The (11-2) facet of KMo₂O₈Pr in C2/c, monoclinic was studied in r²SCAN (remark: perhaps lowered by a distortion), where its surface energy equals 0.5 J/m².
The (100) facet of elpasolite cesium sodium yttrium fluoride was studied in r²SCAN, where its surface energy equals 0.4 J/m².
Within r²SCAN, the (001) surface of Pd12SnBi3 in P4/mmm is found to have a surface energy of 1.0 J/m².
Within r2SCAN+rVV10, the (111) facet of pyrochlore yttrium dititanate (remark: may be polar) is found to have a surface energy of 1.6 J/m².
Within r2SCAN+U+rVV10, the (011) surface of NiSO4 in Cmcm is found to have a surface energy of 0.8 J/m².
Within r2SCAN+rVV10, the (021) facet of RuTe₂Th₃ in C2/m, monoclinic is found to have a surface energy of 1.1 J/m².
Within r²SCAN, the (332) facet of GaHf₂ in I4/mcm, tetragonal is found to have a surface energy of 2.0 J/m².
The (102) facet of Cu₃Ti₂ in P4/nmm, tetragonal was studied in r²SCAN, where its surface energy equals 2.4 J/m².